Simulation summary

formula	symmetry	theory	result
Zr₃Sc	Pmm2, orthorhombic	r2SCAN meta-GGA	unscreened Drude plasma frequency ħω_p 3.04 eV; minimum unscreened ħω_p over polarizations 2.39 eV; lowest plasmon energy ħω_pl 7.23 eV; solar absorptance of an opaque sample 39 %; T_lum (film thickness 10 nm) 17 %; width of the hyperbolic frequency range 0.00 eV
Y2AgSn	Amm2	r2SCAN meta-GGA	unscreened Drude plasma frequency ħω_p 2.64 eV; minimum unscreened ħω_p over polarizations 1.95 eV; lowest plasmon energy ħω_pl 12.59 eV; Q_LSP (−ε′/ε″) at 633 nm 0.06; solar absorptance of an opaque sample 50 %; T_lum (film thickness 10 nm) 36 %
BiPd₄As₂	P4₂/mnm, tetragonal	r2SCAN meta-GGA	unscreened Drude plasma frequency ħω_p 3.26 eV; minimum unscreened ħω_p over polarizations 3.09 eV; lowest plasmon energy ħω_pl 17.01 eV; Q_LSP (−ε′/ε″) at 633 nm 0.28; solar absorptance of an opaque sample 38 %; T_lum (film thickness 10 nm) 24 %
SnRhPr	P-62m, hexagonal	r2SCAN meta-GGA	unscreened Drude plasma frequency ħω_p 2.91 eV; minimum unscreened ħω_p over polarizations 2.66 eV; lowest plasmon energy ħω_pl 14.15 eV; solar absorptance of an opaque sample 47 %; T_lum (film thickness 10 nm) 20 %; width of the hyperbolic frequency range 0.00 eV
GaAg₂Mg₂	Cmc2₁, orthorhombic	r2SCAN meta-GGA	unscreened Drude plasma frequency ħω_p 5.79 eV; minimum unscreened ħω_p over polarizations 4.88 eV; lowest plasmon energy ħω_pl 10.84 eV; Q_LSP (−ε′/ε″) at 633 nm 1.0; solar absorptance of an opaque sample 23 %; T_lum (film thickness 10 nm) 21 %
Bi₄ZrScY₂	P2/m, monoclinic	r2SCAN+rVV10	unscreened Drude plasma frequency ħω_p 3.33 eV; minimum unscreened ħω_p over polarizations 3.21 eV; lowest plasmon energy ħω_pl 15.38 eV; solar absorptance of an opaque sample 56 %; T_lum (film thickness 10 nm) 28 %; width of the hyperbolic frequency range 0.00 eV
Sc3Hf5As8	R-3m	r2SCAN meta-GGA	unscreened Drude plasma frequency ħω_p 4.81 eV; minimum unscreened ħω_p over polarizations 4.67 eV; lowest plasmon energy ħω_pl 18.92 eV; solar absorptance of an opaque sample 50 %; T_lum (film thickness 10 nm) 41 %; width of the hyperbolic frequency range 0.00 eV
Ni₂YGe₂	P4/nmm, tetragonal	r2SCAN meta-GGA	unscreened Drude plasma frequency ħω_p 4.80 eV; minimum unscreened ħω_p over polarizations 3.90 eV; lowest plasmon energy ħω_pl 16.57 eV; Q_LSP (−ε′/ε″) at 633 nm 0.36; solar absorptance of an opaque sample 42 %; T_lum (film thickness 10 nm) 38 %